Calculated properties

1. gas-phase EI fragmentation pathway CoF(CO) + e⁻ → [CoF]⁺ + CO + 2e⁻: ωB97M-V//ωB97X-D3(BJ) (remark: not checked against measurements) thermochemical threshold energy at 0 K 10.37 eV
2. the gas-phase dissociative ionization e⁻ + RuH2(CO)3 → RuH2(CO)2⁺ (rearranged) + CO + 2 e⁻: r2SCAN-D4//ωB97X-D3(BJ) (remark: not checked against measurements) thermochemical threshold energy at 0 K 10.20 eV
3. SiHBr⁺ + F + 2e⁻ channel in electron ionization of gaseous SiHFBr: r2SCAN-D4//ωB97X-D3(BJ) (remark: not checked against measurements) thermochemical threshold energy at 0 K 14.11 eV
4. gas-phase dissociative ionization e⁻ + GeMe2F → GeMeF⁺ + CH3 + 2 e⁻: B2GP-PLYP-D3(BJ)//ωB97X-D3(BJ) (remark: not checked against measurements) thermochemical threshold energy at 0 K 10.61 eV
5. gas-phase DEA pathway from AcOH to the fragment anion OH⁻ and its neutral counterpart CH3CO, parent molecule: acetic acid: PBE0-D3(BJ)//ωB97X-D3(BJ) (remark: not checked against measurements) thermochemical threshold energy at 0 K 3.03 eV
6. gas-phase EI fragmentation pathway TaI2 + e⁻ → TaI + I⁺ + 2e⁻: r2SCAN-D4//ωB97X-D3(BJ) (remark: not checked against measurements; includes a large, rough spin-orbit shift; a ground state's spin is unsure) thermochemical threshold energy at 0 K 14.33 eV
7. gas-phase dissociative electron attachment e⁻ + SiH3(hmds) → SiH3 + hmds⁻, hmds: bis(trimethylsilyl)amido: r2SCAN-D4//ωB97X-D3(BJ) (remark: not checked against measurements) thermochemical threshold energy at 0 K 1.76 eV
8. the gas-phase dissociative ionization e⁻ + SiMe2(NHMe) → SiMe(NHMe) + CH3⁺ + 2 e⁻: r2SCAN-D4//ωB97X-D3(BJ) (remark: not checked against measurements) thermochemical threshold energy at 0 K 12.24 eV
9. gas-phase dissociative ionization e⁻ + AlMe2(CF3) → AlMe(CF3)⁺ (rearranged) + CH3 + 2 e⁻: PBE0-D3(BJ)//ωB97X-D3(BJ) (remark: not checked against measurements) thermochemical threshold energy at 0 K 9.46 eV
10. gas-phase dissociative ionization e⁻ + GaEt2 → GaEt⁺ + C2H5 + 2 e⁻: r2SCAN-D4//ωB97X-D3(BJ) (remark: not checked against measurements) thermochemical threshold energy at 0 K 8.50 eV
11. the gas-phase ion-pair formation e⁻ + GaCl(OH)2 → Ga(OH)2⁺ + Cl⁻ + e⁻: CCSD(T)//ωB97X-D3(BJ) (remark: not checked against measurements) thermochemical threshold energy at 0 K 8.56 eV
12. gas-phase dissociative ionization e⁻ + SeH(OiPr) → SeH⁺ + OiPr + 2 e⁻: CCSD(T)//ωB97X-D3(BJ) (remark: not checked against measurements) thermochemical threshold energy at 0 K 12.02 eV
13. dissociative electron capture by gaseous VOBr2 to give VOBr + Br⁻: B2GP-PLYP-D3(BJ)//ωB97X-D3(BJ) (remark: not checked against measurements) thermochemical threshold energy at 0 K 0.42 eV
14. the gas-phase dissociative electron attachment e⁻ + WO2(NMe2)2 → WO(NMe2)2⁻ + O: B2GP-PLYP-D3(BJ)//ωB97X-D3(BJ) (remark: not checked against measurements) thermochemical threshold energy at 0 K 7.12 eV
15. gas-phase dissociative electron attachment e⁻ + MoCp(CO)2(NO) → MoCp(CO)(NO)⁻ + CO: PBE0-D3(BJ)//ωB97X-D3(BJ) (remark: not checked against measurements) thermochemical threshold energy at 0 K 0.79 eV
16. the gas-phase dissociative electron attachment e⁻ + NCl2 → NCl + Cl⁻: CCSD(T)//ωB97X-D3(BJ) (remark: not checked against measurements) thermochemical threshold energy at 0 K -1.64 eV
17. gas-phase ion-pair formation e⁻ + SnH2(NMe2)2 → SnH2(NMe2)⁺ + NMe2⁻ + e⁻: r2SCAN-D4//ωB97X-D3(BJ) (remark: not checked against measurements) thermochemical threshold energy at 0 K 8.45 eV
18. gas-phase ion-pair formation e⁻ + S(OH)(OiPr) → S(OiPr)⁺ + OH⁻ + e⁻: CCSD(T)//ωB97X-D3(BJ) (remark: not checked against measurements) thermochemical threshold energy at 0 K 9.78 eV
19. dissociative electron capture by gaseous HfOI2 to give HfOI + I⁻: ωB97M-V//ωB97X-D3(BJ) (remark: not checked against measurements) thermochemical threshold energy at 0 K 0.65 eV
20. gas-phase dissociative electron attachment e⁻ + SiMe3Cl → SiMe3 + Cl⁻: B2GP-PLYP-D3(BJ)//ωB97X-D3(BJ) (remark: not checked against measurements) thermochemical threshold energy at 0 K 1.49 eV
21. gas-phase EI fragmentation pathway TaF5(AsH3) + e⁻ → TaF4(AsH3) + F⁺ + 2e⁻: PBE0-D3(BJ)//ωB97X-D3(BJ) (remark: not checked against measurements) thermochemical threshold energy at 0 K 23.46 eV
22. gas-phase ion-pair formation e⁻ + MoCp2(OMe)2 → MoCp(OMe)2⁺ + Cp⁻ + e⁻: B2GP-PLYP-D3(BJ)//ωB97X-D3(BJ) (remark: not checked against measurements) thermochemical threshold energy at 0 K 6.36 eV
23. gas-phase dissociative electron attachment e⁻ + Mo(NtBu)2H2 → Mo(NtBu)2H⁻ + H: PBE0-D3(BJ)//ωB97X-D3(BJ) (remark: not checked against measurements; a ground state's spin is unsure) thermochemical threshold energy at 0 K 1.69 eV
24. IrCl3⁺ + O + 2e⁻ channel in electron ionization of gaseous IrOCl3: ωB97M-V//ωB97X-D3(BJ) (remark: not checked against measurements; a ground state's spin is unsure) thermochemical threshold energy at 0 K 13.24 eV
25. the gas-phase dissociative ionization e⁻ + HfCpF → HfCp⁺ + F + 2 e⁻: ωB97M-V//ωB97X-D3(BJ) (remark: not checked against measurements; spin-contaminated; a ground state's spin is unsure) thermochemical threshold energy at 0 K 12.90 eV
26. the gas-phase dissociative ionization e⁻ + MoCpMe(CO)3 → MoCp(CO)3⁺ + CH3 + 2 e⁻: PBE0-D3(BJ)//ωB97X-D3(BJ) (remark: not checked against measurements) thermochemical threshold energy at 0 K 9.22 eV
27. the gas-phase dissociative electron attachment e⁻ + C2H4 → C2H3⁻ + H, parent molecule: ethylene: ωB97M-V//ωB97X-D3(BJ) (remark: not checked against measurements) thermochemical threshold energy at 0 K 4.00 eV
28. polar dissociation of an isolated SiHCl molecule to SiCl⁺ and H⁻ by electron impact: r2SCAN-D4//ωB97X-D3(BJ) (remark: not checked against measurements) thermochemical threshold energy at 0 K 9.76 eV
29. gas-phase dissociative ionization e⁻ + YCl2(OEt) → YCl2⁺ + OEt + 2 e⁻: r2SCAN-D4//ωB97X-D3(BJ) (remark: not checked against measurements; a structure keeps a stray imaginary mode) thermochemical threshold energy at 0 K 11.36 eV
30. gas-phase dissociative electron attachment e⁻ + SnCl2(NMe2)2 → SnCl(NMe2)2⁻ + Cl: B2GP-PLYP-D3(BJ)//ωB97X-D3(BJ) (remark: not checked against measurements) thermochemical threshold energy at 0 K 0.92 eV
31. gas-phase dissociative ionization e⁻ + Se(SiMe3)Cl → Se(SiMe3)⁺ + Cl + 2 e⁻: r2SCAN-D4//ωB97X-D3(BJ) (remark: not checked against measurements) thermochemical threshold energy at 0 K 11.02 eV
32. the gas-phase dissociative electron attachment e⁻ + RhCl3 → RhCl2 + Cl⁻: ωB97M-V//ωB97X-D3(BJ) (remark: not checked against measurements; a ground state's spin is unsure) thermochemical threshold energy at 0 K -1.65 eV